Simulation summary

TASK run on interstitial hydrogen near the interface between amorphous La2O3 and the underlying amorphous SiO2, in amorphous La2O3, 1.6 Å away from interface 1, relaxed coordination 1 × La + 1 × O in charge state +1 and 3 × La in charge state -1 (remark: one site in one model; the H stays a proton, with its electrons on the stack's own atoms; not converged with the cell's size; its depth differs with its charge; the same calculation in HSE06 missed its lab check) finished: effective correlation energy U_eff at charge state 0 = -3.49 eV
r²SCAN molecular dynamics run on Si(111), with one H on each top Si atom, after 5.2 exchanges per nm² of H for Br, one impact of a neutral 25 eV Ar atom, incident along the normal, aimed at a point 0.1 Å from the highest Si atom, on a line that passes 0.11 Å from H 1.5 Å above the top and 0.10 Å from Si at the top, slab at 0 K, depths below the host's highest atom, negative above it (remark: one trajectory, not a mean) finished: nearest-neighbor distance dNN of the projectile at 35.3 fs = 1.94 Å, nearest-neighbor distance dNN of the projectile at 47.2 fs = 2.06 Å, nearest-neighbor distance dNN of the projectile at 154.3 fs = 2.54 Å, nearest-neighbor distance dNN of the projectile at 260.7 fs = 2.96 Å, nearest-neighbor distance dNN of the projectile at 300.9 fs = 3.44 Å, nearest-neighbor distance dNN of the projectile at 357 fs = 4.16 Å
r²SCAN+rVV10 with HSE06 band edges run on cristobalite-like GeSe2 (I-42d, no. 122), interstitial Ta atom, under the most favourable growth conditions for the dopant, Δμ_Ta = -1.97 eV relative to the elemental phase (remark: a lower state may be missing; an unsure finite-size correction; not checked against measurements) finished: formation energy E_f of the defect with charge +3 for a Fermi level at the top of the valence band = 1.08 eV
ωB97X-D3(BJ) run on the transition state of the gas-phase abstraction Sc(Me-amd)Cp2 + H → Sc(CH3NC(CH2)NCH3)Cp2 + H2, doublet path; Me-amd: N,N'-dimethylacetamidinate finished: absolute frequency of the imaginary mode = 1464 1/cm, sum of Hirshfeld charges on the atoms of the first reactant = 0.01 e, Nα − Nβ on the first reactant fragment = 0.57